{"compound": "ZrWS₂Te₂", "space_group": "P3m1", "method": "r²SCAN", "density of states N(E) averaged over approximately EF ± 0.2 eV [states/eV per atom]": 0.292}
{"compound": "Sr₃ZnO", "space_group": "Pm3̄m", "system": "at the lattice parameters of Ca₃ZnO", "method": "r²SCAN", "density of states N(E) averaged over approximately EF ± 0.2 eV [states/eV per atom]": 0.829, "unscreened plasma energy averaged over polarisation directions [eV]": 3.548, "ρ × λ (directional average) [10⁻¹⁶ Ω m²]": 15.67}
{"compound": "ordered Si₁.₅Ge₀.₅C", "space_group": "I4̄m2", "method": "N12", "density of states N(E) averaged over approximately EF ± 0.2 eV [states/eV per atom]": 0.181}
{"compound": "AlPdAu₆", "space_group": "I4/mmm", "method": "GGA-PBEsol", "density of states N(E) averaged over approximately EF ± 0.2 eV [states/eV per atom]": 0.301, "G_VRH [GPa]": 36.17, "Hill-averaged Young's modulus [GPa]": 101.5, "elastic stiffness constant C11 [GPa]": 206.2, "elastic stiffness constant C12 [GPa]": 168.6, "elastic stiffness constant C13 [GPa]": 152.1}
{"compound": "V₂Os", "space_group": "P3̄m1", "system": "at the lattice parameters of Nb₂Os", "method": "HSE", "density of states N(E) averaged over approximately EF ± 0.2 eV [states/eV per atom]": 0.340}
{"compound": "AlGeTe₂", "space_group": "R3̄m", "method": "SCAN", "density of states N(E) averaged over approximately EF ± 0.2 eV [states/eV per atom]": 0.329, "mean magnitude of the group velocity on the Fermi surface [10⁵ m/s]": 8.237}
{"compound": "Ta₃NbRh₄In₂", "space_group": "Amm2", "system": "under biaxial strain of +1.6% in the (010) plane, other dimensions fixed", "method": "r2SCAN+rVV10", "density of states N(E) averaged over approximately EF ± 0.2 eV [states/eV per atom]": 0.709}
{"compound": "Ir₂CuAl₆", "space_group": "P3̄m1", "method": "r²SCAN", "density of states N(E) averaged over approximately EF ± 0.2 eV [states/eV per atom]": 0.411}
{"compound": "Ca₂PdZn₂", "space_group": "Immm", "method": "N12", "density of states N(E) averaged over approximately EF ± 0.2 eV [states/eV per atom]": 0.593}
{"compound": "titanium diarsenide", "space_group": "P6₄22", "method": "GGA-PBEsol", "remark": "doubtful", "density of states N(E) averaged over approximately EF ± 0.2 eV [states/eV per atom]": 0.513}
{"compound": "Zr6GaZn", "space_group": "P-6m2", "method": "LDA", "density of states N(E) averaged over approximately EF ± 0.2 eV [states/eV per atom]": 1.070}
{"compound": "PdTeSe", "space_group": "Pmn2₁", "method": "MS0", "density of states N(E) averaged over approximately EF ± 0.2 eV [states/eV per atom]": 0.502, "relative energy vs. the P3m1 polymorph [meV/atom]": 80.49}
{"compound": "SnTi₃CGe₃", "space_group": "P3m1", "method": "rMS-RPBEl", "density of states N(E) averaged over approximately EF ± 0.2 eV [states/eV per atom]": 0.646}
{"compound": "TaRh₂", "space_group": "Cmmm", "system": "biaxial ε∥ = +1.6%, (001) plane", "method": "r²SCAN", "density of states N(E) averaged over approximately EF ± 0.2 eV [states/eV per atom]": 0.431, "strain-induced change in total energy [meV/atom]": 8.584, "average of the two in-plane principal stresses (tension taken as positive) [GPa]": 5.771}
{"compound": "ordered Sr₁.₅Ca₀.₅Ga", "space_group": "P4/mmm", "method": "BEEF-vdW", "density of states N(E) averaged over approximately EF ± 0.2 eV [states/eV per atom]": 0.811}
{"compound": "Si₅C₃", "space_group": "R3m", "system": "[0001] axis strained uniaxially by +2%", "method": "r²SCAN", "density of states N(E) averaged over approximately EF ± 0.2 eV [states/eV per atom]": 0.163, "uniaxial stress (tension positive) [GPa]": 8.226}
{"compound": "Cu₄Sn", "space_group": "I4/m", "system": "biaxial ε∥ = -0.8%, (001) plane", "method": "mBEEF", "density of states N(E) averaged over approximately EF ± 0.2 eV [states/eV per atom]": 0.243, "strain-induced change in total energy [meV/atom]": 1.497, "average of the two in-plane principal stresses (tension taken as positive) [GPa]": -0.816}
{"compound": "MgGaAl", "space_group": "Imma", "method": "r²SCAN", "density of states N(E) averaged over approximately EF ± 0.2 eV [states/eV per atom]": 0.337, "unscreened plasma energy averaged over polarisation directions [eV]": 8.618, "ρ × λ (directional average) [10⁻¹⁶ Ω m²]": 8.508}
{"compound": "VPbO₂", "space_group": "R3̄m", "system": "uniaxial [112̄0] strain of +2%, laterally clamped", "method": "BEEF-vdW", "density of states N(E) averaged over approximately EF ± 0.2 eV [states/eV per atom]": 0.967, "mean magnitude of the group velocity on the Fermi surface [10⁵ m/s]": 2.113, "spin polarization near the Fermi level [%]": 91.38, "max. atomic spin moment ms [μB]": 1.755, "strain-induced change in total energy [meV/atom]": 1.333, "uniaxial stress (tension positive) [GPa]": 2.759}
{"compound": "PdInSn", "space_group": "Cmmm", "method": "HSE", "density of states N(E) averaged over approximately EF ± 0.2 eV [states/eV per atom]": 0.401}
{"compound": "Hf₂CuNi", "space_group": "Amm2", "method": "LDA", "density of states N(E) averaged over approximately EF ± 0.2 eV [states/eV per atom]": 0.967, "mean magnitude of the group velocity on the Fermi surface [10⁵ m/s]": 2.290}
{"compound": "Sr₂AuNi₂", "space_group": "Immm", "method": "r²SCAN", "density of states N(E) averaged over approximately EF ± 0.2 eV [states/eV per atom]": 0.508, "unscreened plasma energy averaged over polarisation directions [eV]": 3.414, "ρ × λ (directional average) [10⁻¹⁶ Ω m²]": 19.79}
{"compound": "La2Co4Ge3As", "space_group": "Amm2", "method": "HSE", "density of states N(E) averaged over approximately EF ± 0.2 eV [states/eV per atom]": 0.166, "spin polarization near the Fermi level [%]": 54.44, "max. atomic spin moment ms [μB]": 1.858}
{"compound": "TaNi2Al", "space_group": "Fm-3m", "method": "GGA-PBEsol", "density of states N(E) averaged over approximately EF ± 0.2 eV [states/eV per atom]": 0.579, "mean magnitude of the group velocity on the Fermi surface [10⁵ m/s]": 3.509, "G_VRH [GPa]": 60.92, "Hill-averaged Young's modulus [GPa]": 166.6, "elastic stiffness constant C11 [GPa]": 252.3, "elastic stiffness constant C12 [GPa]": 188.5}
{"compound": "NiCo", "space_group": "Pm3̄m", "method": "GGA-PBEsol", "density of states N(E) averaged over approximately EF ± 0.2 eV [states/eV per atom]": 1.799, "mean magnitude of the group velocity on the Fermi surface [10⁵ m/s]": 2.200, "spin polarization near the Fermi level [%]": -78.61, "max. atomic spin moment ms [μB]": 1.717, "expt.": "NiCo (Fm-3m): ordered moment 1.8 μB (for Co, neutron diffraction)"}
{"compound": "CaScZn₄", "space_group": "Pmmm", "system": "biaxial ε∥ = +2%, (001) plane", "method": "r²SCAN", "density of states N(E) averaged over approximately EF ± 0.2 eV [states/eV per atom]": 0.550, "strain-induced change in total energy [meV/atom]": 6.054, "average of the two in-plane principal stresses (tension taken as positive) [GPa]": 2.454}
{"compound": "Y3GeTe2", "space_group": "P-3m1", "method": "GGA-PBEsol", "density of states N(E) averaged over approximately EF ± 0.2 eV [states/eV per atom]": 0.330, "G_VRH [GPa]": 38.86, "Hill-averaged Young's modulus [GPa]": 97.46, "elastic stiffness constant C11 [GPa]": 118.7, "elastic stiffness constant C12 [GPa]": 33.32, "elastic stiffness constant C13 [GPa]": 48.87}
{"compound": "AgZr₃", "space_group": "I4/mmm", "system": "at the lattice parameters of MgZr₃", "method": "HSE", "density of states N(E) averaged over approximately EF ± 0.2 eV [states/eV per atom]": 1.010, "mean magnitude of the group velocity on the Fermi surface [10⁵ m/s]": 2.971}
{"compound": "Ba₂FeO₂F₂", "space_group": "I4/mmm", "method": "r²SCAN", "density of states N(E) averaged over approximately EF ± 0.2 eV [states/eV per atom]": 0.070, "spin polarization near the Fermi level [%]": -26.61, "max. atomic spin moment ms [μB]": 3.472}
{"compound": "RhCuAl₆", "space_group": "Cmmm", "method": "WC", "density of states N(E) averaged over approximately EF ± 0.2 eV [states/eV per atom]": 0.383}
{"compound": "WC-type hafnium monosulfide", "space_group": "P6̄m2", "system": "under biaxial strain of +2.4% in the (112̄0) plane, other dimensions fixed", "method": "LDA (VWN)", "density of states N(E) averaged over approximately EF ± 0.2 eV [states/eV per atom]": 0.071}
{"compound": "NiSiP", "space_group": "F4̄3m", "method": "WC", "density of states N(E) averaged over approximately EF ± 0.2 eV [states/eV per atom]": 0.579, "mean magnitude of the group velocity on the Fermi surface [10⁵ m/s]": 5.342}